Formula; Space group; Theory; Result
Na2PbHgTe4; #121; r2SCAN; ΔEf -0.5 eV/atom
NbMoSeS2; #11; r2SCAN; net magnetization 0.0 Bohr magnetons per atom
RbICl2; #62; r2SCAN+rVV10; "electron density-of-states effective mass 4.63 m_0; electron effective mass in the lightest direction 1.58 m_0; electron effective mass in the heaviest direction 4.82 m_0; interband spacing to the next-higher band at the electron band edge 0.16 eV; density of states effective mass of holes mdh 6.66 m_0; hole effective mass in the lightest direction 2.16 m_0"
WMo4Te4Se6; Cm; r2SCAN; V/N 24 Å³/atom